Calculations on SnPtS3Se (Cm) with r2SCAN+D3(BJ) yield a shortest bond length from Sn to its first coordination sphere of 2.556 Å and a largest Sn–ligand distance in the first coordination shell of 2.663 Å.

With DFT (PBEsol), we obtain for MgSn5 (P-62m) (+2.25% uniaxial strain along [0001], other dimensions held) (remark: doubtful: the k-mesh, or the interpolation on it, may be too coarse) a shortest bond length from Sn to its first coordination sphere of 3.229 Å.